Computed values

- rhombohedral RbNa2Ag3Sb2 (R-3m, #166): r²SCAN+rVV10 pressure coefficient of the band gap dE_g/dP -91.0 meV/GPa, calculated change in band gap per unit volumetric strain 2.50 eV, calculated V(∂Eg^dir/∂V) 2.50 eV, B 27.5 GPa
- orthorhombic CsSmGeSe4 (P212121, #19): r²SCAN+rVV10 (remark: 4f levels left out) pressure coefficient of the band gap dE_g/dP -74.7 meV/GPa, calculated change in band gap per unit volumetric strain 1.70 eV, calculated V(∂Eg^dir/∂V) 0.13 eV, B 22.8 GPa
- orthorhombic K4VP2S9 (Pna21, #33): r²SCAN+rVV10 pressure coefficient of the band gap dE_g/dP -50.0 meV/GPa, calculated change in band gap per unit volumetric strain 1.12 eV, relative change in magnetic moment per unit volumetric strain, (dM/M)/(dV/V) 0.16, B 22.4 GPa
- monoclinic Ba8Bi4O17 (Cm, #8): r²SCAN pressure coefficient of the band gap dE_g/dP -18.9 meV/GPa, calculated change in band gap per unit volumetric strain 1.36 eV, calculated V(∂Eg^dir/∂V) 1.36 eV, B 72.1 GPa
- perovskite potassium copper fluoride (I4/mcm, #140): r²SCAN pressure coefficient of the band gap dE_g/dP -64.0 meV/GPa, calculated change in band gap per unit volumetric strain 3.85 eV, calculated V(∂Eg^dir/∂V) 3.80 eV, relative change in magnetic moment per unit volumetric strain, (dM/M)/(dV/V) 0.09, B 60.1 GPa
- monoclinic SrIrF5 (C2/c, #15): r²SCAN pressure coefficient of the band gap dE_g/dP 40.3 meV/GPa, calculated change in band gap per unit volumetric strain -2.73 eV, calculated V(∂Eg^dir/∂V) -2.73 eV, B 67.9 GPa
- cubic KAg3Mg4F12 (Im-3, #204): r²SCAN pressure coefficient of the band gap dE_g/dP 10.8 meV/GPa, calculated change in band gap per unit volumetric strain -0.98 eV, calculated V(∂Eg^dir/∂V) -0.98 eV, B 90.7 GPa
- monoclinic Sr2Ru3O8 (C2/m, #12): r²SCAN pressure coefficient of the band gap dE_g/dP -4.1 meV/GPa, calculated change in band gap per unit volumetric strain 0.50 eV, calculated V(∂Eg^dir/∂V) 0.32 eV, relative change in magnetic moment per unit volumetric strain, (dM/M)/(dV/V) 0.41, B 124 GPa
- KF·2H2O (Pmc21): r²SCAN+rVV10 pressure coefficient of the band gap dE_g/dP 74.8 meV/GPa, calculated change in band gap per unit volumetric strain -1.97 eV, calculated V(∂Eg^dir/∂V) -2.11 eV, B 26.3 GPa
- Cs3NaMo2O8 (P-3m1): r²SCAN pressure coefficient of the band gap dE_g/dP -9.0 meV/GPa, calculated change in band gap per unit volumetric strain 0.24 eV, calculated V(∂Eg^dir/∂V) -0.03 eV, B 26.9 GPa
- monoclinic AgGeO(AsO4) (C2/c, #15): r²SCAN pressure coefficient of the band gap dE_g/dP 30.1 meV/GPa, calculated change in band gap per unit volumetric strain -3.86 eV, B 128 GPa
- orthorhombic Ba2FeInO5 (Cmc21, #36): r²SCAN+U pressure coefficient of the band gap dE_g/dP 19.2 meV/GPa, calculated change in band gap per unit volumetric strain -1.54 eV, calculated V(∂Eg^dir/∂V) -1.40 eV, relative change in magnetic moment per unit volumetric strain, (dM/M)/(dV/V) 0.04, B 80.1 GPa
- monoclinic MnZrTe3 (P21/m, #11): r²SCAN+rVV10 pressure coefficient of the band gap dE_g/dP -28.8 meV/GPa, calculated change in band gap per unit volumetric strain 1.53 eV, calculated V(∂Eg^dir/∂V) 0.53 eV, relative change in magnetic moment per unit volumetric strain, (dM/M)/(dV/V) 0.18, B 53.1 GPa
- C6H12MgO14P2 (P-1): r²SCAN+rVV10 pressure coefficient of the band gap dE_g/dP -118 meV/GPa, calculated change in band gap per unit volumetric strain 2.87 eV, calculated V(∂Eg^dir/∂V) 2.79 eV, B 24.4 GPa
- triclinic Sc11Sb3O24 (P1, #1): r²SCAN pressure coefficient of the band gap dE_g/dP 21.2 meV/GPa, calculated change in band gap per unit volumetric strain -3.89 eV, calculated V(∂Eg^dir/∂V) -3.89 eV, B 184 GPa
- TlAgI2 (I4/mcm): r²SCAN+rVV10 pressure coefficient of the band gap dE_g/dP -110 meV/GPa, calculated change in band gap per unit volumetric strain 2.71 eV, calculated V(∂Eg^dir/∂V) 2.71 eV, B 24.7 GPa
- triclinic ZnCr2VO6 (P1, #1): r²SCAN+U pressure coefficient of the band gap dE_g/dP -7.8 meV/GPa, calculated change in band gap per unit volumetric strain 1.62 eV, calculated V(∂Eg^dir/∂V) 1.75 eV, relative change in magnetic moment per unit volumetric strain, (dM/M)/(dV/V) 0.23, B 209 GPa
- monoclinic MoP4O12 (C2/c, #15): r²SCAN+U pressure coefficient of the band gap dE_g/dP 20.0 meV/GPa, calculated change in band gap per unit volumetric strain -0.70 eV, calculated V(∂Eg^dir/∂V) -0.81 eV, relative change in magnetic moment per unit volumetric strain, (dM/M)/(dV/V) 0.09, B 35.3 GPa
- triclinic Bi6ZnO4(AsO4)4 (P1, #1): r²SCAN pressure coefficient of the band gap dE_g/dP 21.9 meV/GPa, calculated change in band gap per unit volumetric strain -1.21 eV, calculated V(∂Eg^dir/∂V) -1.08 eV, B 55.2 GPa
- triclinic C9H10N2O5 (P-1, #2): r²SCAN+rVV10 pressure coefficient of the band gap dE_g/dP -131 meV/GPa, calculated change in band gap per unit volumetric strain 1.80 eV, calculated V(∂Eg^dir/∂V) 1.82 eV, B 13.8 GPa
- orthorhombic Ag2GeTe2S (Cmc21, #36): r²SCAN+rVV10 pressure coefficient of the band gap dE_g/dP 42.9 meV/GPa, calculated change in band gap per unit volumetric strain -2.08 eV, calculated V(∂Eg^dir/∂V) -2.40 eV, B 48.7 GPa
- triclinic FeGa2SnO6 (P1, #1): r²SCAN+U pressure coefficient of the band gap dE_g/dP 20.7 meV/GPa, calculated change in band gap per unit volumetric strain -3.92 eV, calculated V(∂Eg^dir/∂V) -3.99 eV, relative change in magnetic moment per unit volumetric strain, (dM/M)/(dV/V) 0.00, B 189 GPa
- Yb2Te4O11 (C2/c): r²SCAN pressure coefficient of the band gap dE_g/dP 25.6 meV/GPa, calculated change in band gap per unit volumetric strain -1.48 eV, calculated V(∂Eg^dir/∂V) -1.44 eV, relative change in magnetic moment per unit volumetric strain, (dM/M)/(dV/V) 0.03, B 57.7 GPa
- rhombohedral RhGeTe3 (R-3, #148): r²SCAN+rVV10 pressure coefficient of the band gap dE_g/dP -278 meV/GPa, calculated change in band gap per unit volumetric strain 7.41 eV, calculated V(∂Eg^dir/∂V) 2.79 eV, B 26.7 GPa